Simulation summary

formula, system, method, remark, static permittivity perpendicular to c (at fixed strain), static permittivity along c (at fixed strain)
wurtzite-structure ZnO with 33.3% of its cation sites occupied by Mg, "(0001) film at +2% biaxial strain, one quasi-random Zn32Mg16O48 cell", DFT-r2SCAN, not checked against measurements, 7.65, 9.01
wurtzite-structure ZnO with 75% of its cation sites occupied by Mg, "stress-free, one quasi-random Mg36Zn12O48 cell", DFT-PBEsol, not checked against measurements, 6.39, 7.77
"Zn,O-codoped wurtzite GaN with 8.33% of the cation sites occupied by Zn and 8.33% of the anion sites by O", "stress-free, one quasi-random Ga44Zn4N44O4 cell", DFT (LDA), not checked against measurements, 9.84, 10.86
wurtzite-structure AlN with 4.17% of its cation sites occupied by B, "(0001) film at -1% biaxial strain, one quasi-random Al46B2N48 cell", DFT-r2SCAN, not checked against measurements, 7.82, 9.20
wurtzite AlN co-doped with Mg (12.5% of cation sites) and Hf (12.5% of cation sites), "stress-free, one quasi-random Al36Mg6Hf6N48 cell", DFT (LDA), -, 8.97, 12.70
"Si,C-codoped wurtzite Al₀.₇₅Sc₀.₂₅N with 8.33% of the cation sites occupied by Si and 8.33% of the anion sites by C", "stress-free, one quasi-random Al32Sc12Si4C4N44 cell", DFT (LDA), -, 9.86, 13.63
wurtzite AlN co-doped with Ca (8.33% of cation sites) and Hf (8.33% of cation sites), "(0001) film at +3% biaxial strain, one quasi-random Al40Ca4Hf4N48 cell", DFT-r2SCAN, not checked against measurements, 9.37, 12.01
wurtzite-structure GaN with 8.33% of its cation sites occupied by Gd, "(0001) film at +1% biaxial strain, one quasi-random Ga44Gd4N48 cell", DFT-r2SCAN, not checked against measurements, 10.60, 11.93
wurtzite-structure GaN with 33.3% of its cation sites occupied by Lu, "(0001) film at -3% biaxial strain, one quasi-random Ga32Lu16N48 cell", DFT-r2SCAN, not checked against measurements, 10.10, 11.68
wurtzite AlN co-doped with In (4.17% of cation sites) and La (4.17% of cation sites), "stress-free, one quasi-random Al44In2La2N48 cell", DFT-PBEsol, -, 9.29, 10.99
wurtzite-structure AlN with 16.7% of its cation sites occupied by Lu, "stress-free, one quasi-random Al40Lu8N48 cell", DFT-HSE06, -, 8.52, 10.73
wurtzite-structure AlN with 8.33% of its cation sites occupied by B, "(0001) film at -1% biaxial strain, one quasi-random Al44B4N48 cell", DFT-r2SCAN, not checked against measurements, 7.97, 9.54